Calculated properties

[ωB97M-V//ωB97X-D3(BJ)] gaseous SnHEt, name: ethylhydridotin: cation energy change on optimisation from the neutral molecule's geometry = -0.35 eV, anion relaxation energy (E_relaxed − E_neutral geometry) = -0.05 eV
[ωB97M-V//ωB97X-D3(BJ)] gaseous MoPhF5, name: pentafluoro(phenyl)molybdenum: cation relaxation energy (E_rearranged − E_neutral geometry) = -1.90 eV, anion relaxation energy (E_relaxed − E_neutral geometry) = -0.51 eV
[ωB97M-V//ωB97X-D3(BJ)] gaseous SnEtCl, name: chloro(ethyl)tin: cation energy change on optimisation from the neutral molecule's geometry = -0.34 eV, anion relaxation energy (E_relaxed − E_neutral geometry) = -0.15 eV
[ωB97M-V//ωB97X-D3(BJ)] gaseous PMe2(OtBu), name: (tert-butoxy)dimethylphosphine: cation energy change on optimisation from the neutral molecule's geometry = -0.78 eV
[ωB97M-V//ωB97X-D3(BJ)] gaseous In(CF3), name: (trifluoromethyl)indium: cation energy change on optimisation from the neutral molecule's geometry = -0.68 eV, anion relaxation energy (E_relaxed − E_neutral geometry) = -0.07 eV
[ωB97M-V//ωB97X-D3(BJ)] gaseous CHF=CF, name: 1,2-difluorovinyl radical (remark: a ground state's spin is unsure): cation energy change on optimisation from the neutral molecule's geometry = -0.79 eV
[ωB97M-V//ωB97X-D3(BJ)] gaseous CH2ClBr, name: bromochloromethane: cation energy change on optimisation from the neutral molecule's geometry = -0.35 eV
[ωB97M-V//ωB97X-D3(BJ)] gaseous Al(CF3)Cl2, name: dichloro(trifluoromethyl)aluminium: cation energy change on optimisation from the neutral molecule's geometry = -1.27 eV, anion relaxation energy (E_relaxed − E_neutral geometry) = -1.40 eV
[ωB97M-V//ωB97X-D3(BJ)] gaseous CuH(vtms), name: hydrido(vinyltrimethylsilane)copper: cation relaxation energy (E_rearranged − E_neutral geometry) = -0.89 eV
[ωB97M-V//ωB97X-D3(BJ)] gaseous SOF4, name: thionyl tetrafluoride: cation energy change on optimisation from the neutral molecule's geometry = -1.10 eV
[ωB97M-V//ωB97X-D3(BJ)] gaseous Hf(EtCp)(NMe2)2, name: bis(dimethylamido)(ethylcyclopentadienyl)hafnium: cation relaxation energy (E_rearranged − E_neutral geometry) = -0.50 eV
[ωB97M-V//ωB97X-D3(BJ)] gaseous Nb(O)H, name: hydridooxoniobium: cation energy change on optimisation from the neutral molecule's geometry = -0.11 eV
[ωB97M-V//ωB97X-D3(BJ)] gaseous AlH2(NiPr2), name: (diisopropylamido)dihydridoaluminium: cation energy change on optimisation from the neutral molecule's geometry = -0.51 eV
[ωB97M-V//ωB97X-D3(BJ)] gaseous HfEt(NMe2)2, name: bis(dimethylamido)(ethyl)hafnium: cation relaxation energy (E_rearranged − E_neutral geometry) = -0.49 eV
[ωB97M-V//ωB97X-D3(BJ)] gaseous V(SH)3, name: tris(sulfanyl)vanadium (remark: spin-contaminated): cation energy change on optimisation from the neutral molecule's geometry = -0.45 eV
[ωB97M-V//ωB97X-D3(BJ)] gaseous HfCl3Br, name: bromotrichlorohafnium: cation energy change on optimisation from the neutral molecule's geometry = -0.50 eV, anion relaxation energy (E_relaxed − E_neutral geometry) = -0.60 eV
[ωB97M-V//ωB97X-D3(BJ)] gaseous RuCl2(NH2), name: amidodichlororuthenium: cation energy change on optimisation from the neutral molecule's geometry = -0.13 eV
[ωB97M-V//ωB97X-D3(BJ)] gaseous SnMeBr, name: bromo(methyl)tin: cation energy change on optimisation from the neutral molecule's geometry = -0.27 eV, anion relaxation energy (E_relaxed − E_neutral geometry) = -0.16 eV
[ωB97M-V//ωB97X-D3(BJ)] gaseous N2F4, name: tetrafluorohydrazine: cation energy change on optimisation from the neutral molecule's geometry = -1.31 eV
[ωB97M-V//ωB97X-D3(BJ)] gaseous TiBr2, name: titanium dibromide: cation energy change on optimisation from the neutral molecule's geometry = -0.33 eV
[ωB97M-V//ωB97X-D3(BJ)] gaseous GeS2, name: germanium disulfide: cation energy change on optimisation from the neutral molecule's geometry = -0.02 eV, anion relaxation energy (E_relaxed − E_neutral geometry) = -1.39 eV
[ωB97M-V//ωB97X-D3(BJ)] gaseous ZrO2, name: zirconium dioxide: cation energy change on optimisation from the neutral molecule's geometry = -0.23 eV, anion relaxation energy (E_relaxed − E_neutral geometry) = -0.05 eV
[ωB97M-V//ωB97X-D3(BJ)] gaseous NbCl5(CO), name: carbonylpentachloroniobium: cation energy change on optimisation from the neutral molecule's geometry = -0.95 eV, anion relaxation energy (E_relaxed − E_neutral geometry) = -0.45 eV
[ωB97M-V//ωB97X-D3(BJ)] gaseous α-terpinene, name: 1-isopropyl-4-methyl-1,3-cyclohexadiene: cation energy change on optimisation from the neutral molecule's geometry = -0.25 eV